First-principles data

dried a-SiO2 slab with a free OH coverage of 1.4 nm⁻² and strained Si exposed at the surface, Mo atom (in Cl4MoO; bonded to O and 4 Cl, and to O of the surface) of reacted MoOCl4 (inserted into a surface Si-O bond), at a coverage of 0.69/nm² | HSE06 ΔSCF on r²SCAN+rVV10 geometries (remark: its lab check passed, but had no case like this; one small patch, and a learned potential made the glass; the surface is metastable, as it has a lower form; its calibration, in a metal, may not carry over; other products may be lower; less sure, as electrons probably drifted into a level that the hole pulls down; functionals disagree widely; less sure for a transition metal in a compound) | molybdenum 3d5/2 ionisation energy referred to the adsorbate-free surface's vacuum level after calibration against a single measured line: 240.40 eV
0.5 ML O(3-fold hollow)/Mo(110)-(2×1), surface Mo atom (bonded to 2 O and 10 Mo, and to N of the adsorbate; 1.0 Å below the adsorbate-free surface's top heavy atom) beside the adsorbed product of the step SiMe3(NMe2) → SiMe3* + NMe2*, at a coverage of 0.89/nm² | r²SCAN ΔSCF on r²SCAN+rVV10 geometries (remark: its lab check passed, but had no case like this; the product may have lower forms) | BE(Mo 3d5/2) relative to the Fermi edge with single-line experimental calibration: 228.30 eV | ΔBE(Mo 3d5/2) vs. the substrate peak: 0.41 eV | initial-state component of the Mo 3d5/2 binding energy shift with respect to the substrate line: 0.48 eV | core-hole screening contribution to the Mo 3d5/2 BE shift relative to the substrate signal: -0.07 eV
a-HfO2/1L-MoS2 heterostructure, mean line of the regular Mo atoms inside the monolayer MoS2 in a stack | r²SCAN ΔSCF on HSE06+D3(BJ) geometries (remark: one small model of the interface) | core-level Mo 3d5/2 binding energy (from the valence band maximum of monolayer MoS2, calibrated to one measured line): 228.40 eV
a-InGaZnO4 (6.9 OH/nm²), Mo atom (in F6Mo; bonded to 6 F, and to O of the surface) of reacted MoF6 (turned into F6MoO (with O from the slab, on In and Zn)), at a coverage of 0.86/nm² | PBEsol ΔSCF on r²SCAN+rVV10 geometries (remark: its lab check passed, but had no case like this; one small patch, and a learned potential made the glass; the surface is metastable, as it has a lower form; its calibration, in a metal, may not carry over; other products may be lower; less sure, as electrons probably drifted into a level that the hole pulls down; functionals disagree widely; less sure for a transition metal in a compound) | molybdenum 3d5/2 ionisation energy referred to the adsorbate-free surface's vacuum level after calibration against a single measured line: 238.42 eV
clean (10-10) surface of AlN, Mo atom (in ClMoO2; bonded to 2 O and Cl, and to N of the surface) of the adsorbed product of the step MoO2Cl2 → MoO2Cl* + Cl*, at a coverage of 1.08/nm² | r²SCAN ΔSCF on r²SCAN+rVV10 geometries (remark: its lab check passed, but had no case like this; its calibration, in a metal, may not carry over; the product may have lower forms; less sure, as electrons probably drifted into a level that the hole pulls down; functionals disagree widely; less sure for a transition metal in a compound) | molybdenum 3d5/2 ionisation energy referred to the adsorbate-free surface's vacuum level after calibration against a single measured line: 236.58 eV
bare W(110), Mo atom (bonded to 2 O and 2 Cl, and to 2 W of the surface) of intact adsorbed MoO2Cl2, coverage 0.88 per nm² | RPBE ΔSCF on r²SCAN+rVV10 geometries (remark: its lab check passed, but had no case like this; partly dissociated, with a bond stretched by over 18%; its calibration, in a metal, may not carry over; at best metastable, as a reacted form is lower; less sure for a transition metal in a compound) | BE(Mo 3d5/2) relative to the Fermi edge with single-line experimental calibration: 228.11 eV
clean (100) surface of TiN, Mo atom (bonded to 5 Cl, and to N of the surface) of intact adsorbed MoCl5, at a coverage of 0.86/nm² | PBEsol ΔSCF on r²SCAN+rVV10 geometries (remark: its lab check passed, but had no case like this; may be in another magnetic state; its calibration, in a metal, may not carry over; less sure for a transition metal in a compound) | BE(Mo 3d5/2) relative to the Fermi edge with single-line experimental calibration: 228.34 eV
hydroxylated anatase TiO2(001), with 4.7 terminal OH per nm², Mo atom (in ClMoO2; bonded to 2 O and Cl, and to 2 O of the surface) of the adsorbed product of the step O-H* + MoO2Cl2 → O-MoO2Cl* + HCl, coverage 0.78 per nm² | HSE06 ΔSCF on r²SCAN+rVV10 geometries (remark: its lab check passed, but had no case like this; the real surface's full reconstruction is left out; its calibration, in a metal, may not carry over; the product may have lower forms; less sure, as electrons probably drifted into a level that the hole pulls down; functionals disagree widely; less sure for a transition metal in a compound) | molybdenum 3d5/2 ionisation energy referred to the adsorbate-free surface's vacuum level after calibration against a single measured line: 239.03 eV
adsorbate-free In2O3(111) in the bixbyite structure, Mo atom (in ClMoO2; bonded to 2 O and Cl, and to O of the surface) of reacted MoO2Cl2 (split into ClMoO2 (on In and O) and Cl (on In)), at a coverage of 0.56/nm² | r²SCAN ΔSCF on r²SCAN+rVV10 geometries (remark: its lab check passed, but had no case like this; its calibration, in a metal, may not carry over; other products may be lower; less sure, as electrons probably drifted into a level that the hole pulls down; functionals disagree widely; less sure for a transition metal in a compound) | molybdenum 3d5/2 ionisation energy referred to the adsorbate-free surface's vacuum level after calibration against a single measured line: 237.78 eV
amorphous Al2O3 between Mo(110) electrodes with 6.2 more O per nm², Mo atom (bonded to 2 O at 2.19 to 2.20 Å and 7 Mo at 2.54 to 3.10 Å; in the electrode's outer plane) in a stack | PBEsol ΔSCF on r²SCAN geometries (remark: atoms' shifts narrowly missed their lab check; one small model of the interface; the stack has a lower, rebuilt form) | Mo 3d5/2 XPS peak position in binding energy (EF = 0, calibrated to one measured peak): 228.14 eV | Mo 3d core-level shift relative to the mean binding energy inside the electrode: 0.01 eV | initial-state contribution to the Mo 3d core-level shift relative to the mean line inside the electrode: 0.13 eV | final-state effect on the molybdenum 3d binding energy relative to the average inside the electrode: -0.12 eV
adsorbate-free Ru(0001), Mo atom (bonded to 4 N, and to 3 Ru of the surface) of intact adsorbed Mo(NMe2)4, at a coverage of 0.99/nm² | r²SCAN ΔSCF on r²SCAN+rVV10 geometries (remark: its lab check passed, but had no case like this; its calibration, in a metal, may not carry over; less sure for a transition metal in a compound) | BE(Mo 3d5/2) relative to the Fermi edge with single-line experimental calibration: 228.82 eV